First-principles data

crystal & case & functional & remark & result \\
\hline
regular near-interface C-C bond in SiO2/polar-face 4H-SiC (model 4) & 1.1 Å into the 4H-SiC from interface 1, the Si face, (0001), of 4H-SiC against SiO2, total charge 0, reaction: C-C + HCl → C-Cl + H-C & r2SCAN+rVV10 + transition-state theory with a kT/h prefactor & one path at one site in one model; not checked against measurements & log₁₀ of the forward reaction rate (s⁻¹) including zero-point energy at 125 °C -44.1; log₁₀ of the forward reaction rate (s⁻¹) including zero-point energy at 400 °C -20.6 \\
N dangling bond (backed by two Si) near the interface of nitrided SiO2 on Si0.75Ge0.25(110) strained to Si & 0.3 Å into the amorphous SiO2 from interface 2, total charge +1, reaction: N-H → bare N + H in a nearby bond & r2SCAN + transition-state theory with a kT/h prefactor & one path at one site in one model; the bonds that change differ from those named; a carrier stays in the bands, so the reacting atoms have another charge; not checked against measurements & log₁₀ of the forward reaction rate (s⁻¹) including zero-point energy at 125 °C -23.5; log₁₀ of the forward reaction rate (s⁻¹) including zero-point energy at 400 °C -8.4 \\
a regular Si-Si bond near the interface of SiO2 on Si(001) & 0.2 Å into the amorphous SiO2 from interface 2, total charge 0, reaction: Si-Si + NH3 → Si-NH2 + H-Si & HSE06 + transition-state theory with a kT/h prefactor & one path at one site in one model; the bonds that change differ from those named; not checked against measurements & log₁₀ of the forward reaction rate (s⁻¹) including zero-point energy at 125 °C -23.8; log₁₀ of the forward reaction rate (s⁻¹) including zero-point energy at 400 °C -8.6; base-10 logarithm of the reverse rate constant (s⁻¹) including zero-point energy at 125 °C 2.6; base-10 logarithm of the reverse rate constant (s⁻¹) including zero-point energy at 400 °C 7.1 \\